Simulation summary

Compound; Symmetry; Method; Result
SrPt2Al3; C2/m; DFT-r2SCAN; "single-crystal elastic constant C11 180 GPa; single-crystal elastic constant C12 76.0 GPa; single-crystal elastic constant C13 70.6 GPa; single-crystal elastic constant C22 180 GPa; single-crystal elastic constant C23 80.4 GPa; single-crystal elastic constant C33 137 GPa"
Ba₂SnTe₂Se₂; P2₁/m; r2SCAN+rVV10; single-crystal elastic constant C46 -2.1 GPa
Sc₅Ga₂Te; I4/mcm; DFT-r2SCAN; "single-crystal elastic constant C11 139 GPa; single-crystal elastic constant C12 37.4 GPa; single-crystal elastic constant C13 58.3 GPa; single-crystal elastic constant C33 97.0 GPa; single-crystal elastic constant C44 52.5 GPa; single-crystal elastic constant C66 46.2 GPa"
Ta6NbW2; C2/m; DFT-r2SCAN; single-crystal elastic constant C46 -3.2 GPa